MoS2, recoiling Mo atom, 2H polytype, bonded to 6 S, 150-atom cell at 0 K, at r2SCAN+rVV10's lattice, kicked about 3° off [10-10], 65° from pointing at a bonded neighbour, on a line that passes 1.4 Å from the Mo atom 2.8 Å ahead | r2SCAN molecular dynamics (remark: not checked against measurements; from the kinematics of one head-on collision with a free atom) | threshold H ion energy for any lasting displacement damage 1190 eV | threshold He ion energy for any lasting displacement damage 319 eV | threshold B ion energy for any lasting displacement damage 135 eV | threshold F ion energy for any lasting displacement damage 89.0 eV | threshold Ar ion energy for any lasting displacement damage 59.1 eV | threshold As ion energy for any lasting displacement damage 49.9 eV